Simulation summary

Compound; Symmetry; System; Functional; Remark; Result
reaction Rh(cod)(Cp)* → Rh(Cp)* + cod* on Rh(211) precovered with 7.3 CO per nm²; -; 1.78 nm² cell, cod: 1,5-cyclooctadiene; r²SCAN+rVV10//rev-vdW-DF2; "the same calculation in rev-vdW-DF2 missed its lab check on clean surfaces' barriers; the barrier may be far too high, as the path may not begin at the reactant's lowest pose; DFT didn't follow the whole path; the slab's lower magnetic state isn't used"; apparent activation energy relative to the gas-phase reactant -1.64 eV
Co replacing Si at the (211) twin in C11b-structured MoSi2; -; area per solute atom of 0.85 nm²; RPBE; not checked against measurements; solute-induced change in the work of separation per solute atom in the Rice-Wang model, solute staying where cleavage leaves it (negative = embrittling) 1.87 eV
pristine NiAl(110); -; ordered monolayer of the thiol C6H6S (R-SH → RS* + ½ H2, R = phenyl), coverage 4.33 molecules nm⁻², 2 per surface cell; r²SCAN+rVV10 on rev-vdW-DF2 geometries; not checked against measurements; "ΔE_rxn per molecule (vs uncoated surface + gas, negative if favourable) -1.56 eV; φ (uncoated substrate) 4.86 eV"
ordered Hf0.5Zr0.5O2; Cmmm; Ag replacing Hf; r²SCAN with HSE06 band edges; -; "maximum stable charge state, q_max 1 e; lower end of the stable charge-state range -3 e"
amorphous SiO2 with 4.1 OH per nm²; -; "band of the Si-O stretch of OH bonded to Si (mixed with the motion of the slab's own bonds; the lower in wavenumber of 2 such; 3 modes per cell), 1.5 nm² cell"; r²SCAN+rVV10; "such values missed their lab check in r2SCAN+rVV10; one small patch, and a learned potential made the glass"; "harmonic freq. (intensity-weighted avg.) 930 cm^-1; harmonic vibrational frequency upon H-to-D isotopic substitution 921 cm^-1"
Ca-substituted InSb (F-43m, 3.12% Ca occupancy on the In site, 4.5×10²⁰ cm⁻³); -; ordered neutral dopants, r2SCAN+rVV10 lattice parameters of the pristine host, spin-orbit coupling neglected; LAK on r²SCAN geometries; the same calculation in HSE06 missed its lab check; "calculated change in Eg on adding as many holes to the undoped host in jellium -0.002 eV; optical bandgap increase of the undoped host with as many holes in a homogeneous neutralizing background 0.397 eV; optical effective mass of the undoped host with the same number of holes in a jellium background 0.381 m_0; unscreened Drude plasma frequency of the pure host with equivalent jellium-compensated hole doping 1.28 eV"
rock-salt MgO; -; vacant Mg site, total magnetic moment 3 μB for q = +1 and 2 μB for q = 0; HSE06; such energies were too low in their lab check; "Eem for electron capture at q = +1 (vertical, if radiative) 5.24 eV; vertical valence-band-to-defect transition energy, initial charge +1 1.30 eV"
polar orthorhombic (Pca21) Hf0.5Zr0.5O2 with Ta on 12.5% of the cation sites and N on 6.25% of the anion sites; -; stress-free, one quasi-random Hf14Zr14Ta4O60N4 cell; r2SCAN; not checked against measurements; "a lattice parameter 5.254 Å; unit-cell edge b 5.030 Å; unit-cell edge c 5.070 Å"
the reaction CH2CH(CH2)NC(CH2)NC(CH2)CH2* → CH2C(CH2)NC(CH2)N* + CH2CHCH2* on Ni/Si-terminated NiSi(010) (axes b < a < c); -; -; r²SCAN+rVV10//rev-vdW-DF2; the same calculation in rev-vdW-DF2 missed its lab check; transition-state energy relative to the adsorbed reactant 1.01 eV
bare β-Si3N4(0001); -; reaction SiH2(NEt2)2 → SiH2(NEt2)* + NEt2* (dissociative adsorption), in-plane supercell area of 1.50 nm²; r²SCAN+rVV10; "not checked against measurements; that state lies past the path's highest saddle"; adsorption energy prior to reaction (negative values indicate binding) -4.59 eV
Ru diffusion along the fcc Ir Σ3[1-10](111) STGB; -; -; r2SCAN; this method missed its lab check; "sum of migration energy along [1-10] and any defect formation energy 3.73 eV; sum of migration energy along [11-2] and any defect formation energy 3.73 eV"
amorphous indium gallium zinc oxide with an atomic ratio of In:Ga:Zn = 1:1:4; -; "O atom (bonded to 1 In, 1 Ga and 2 Zn; 3.17 Å from the defect) at an O vacancy (charge 0; the missing O was bonded to 1 In and 3 Zn; nearest metals Zn at 1.5 Å, Zn at 1.6 Å, Zn at 1.6 Å, In at 2.4 Å and Zn at 3.6 Å)"; LAK on r²SCAN geometries; "such values missed their lab check; a learned potential made the glass"; ¹⁷O C_Q 3.55 MHz
a single Pt adatom on Ta(110) under 3% of biaxial compression; -; -; r²SCAN+rVV10; not checked against measurements; ΔE_hop, easy direction 0.654 eV
polar orthorhombic (Pca21) Hf0.5Zr0.5O2 with Ba on 6.25% of the cation sites and compensating vacancies on 3.12% of the O sites; -; (111) film at 0% biaxial strain, one quasi-random Hf15Zr15Ba2O62 cell, single domain, axis 1 the long one and 3 along the polarization as counted from fluorite; LDA; not checked against measurements; "elastic stiffness coefficient c11 (Voigt notation) 372 GPa; elastic stiffness coefficient c22 (Voigt notation) 328 GPa; elastic stiffness coefficient c33 (Voigt notation) 332 GPa; elastic stiffness coefficient c23 (Voigt notation) 109 GPa; elastic stiffness coefficient c13 (Voigt notation) 118 GPa; elastic stiffness coefficient c12 (Voigt notation) 144 GPa"
amorphous indium gallium zinc oxide with an atomic ratio of In:Ga:Zn = 2:1:3; -; In atom (bonded to 6 O at 2.09 to 2.34 Å), defect-free quenched configuration #7; r²SCAN with semicore states; "such values missed their lab check, which had only other elements; a learned potential made the glass; the sign means little, as η is near 1"; ¹¹⁵In C_Q -207 MHz
fluorinated α-phase Al2O3(0001) with 10.2 F per square nanometre; -; ligand transfer F* + GaCl3 → Cl* + GaFCl2, which hands Cl to a top Al atom (originally bonded to 2 O and 2 F), surface area of 1.37 nm² per cell; r²SCAN+rVV10; "not checked against measurements; the starting site has a lower form"; "pre-reaction adsorption energy, negative for a bound state -1.16 eV; ΔEr from isolated reactants to desorbed products 0.55 eV; ΔE_rxn (separated reactants → adsorbed products, before desorption) -0.92 eV; ΔE_des of the gaseous product 1.47 eV"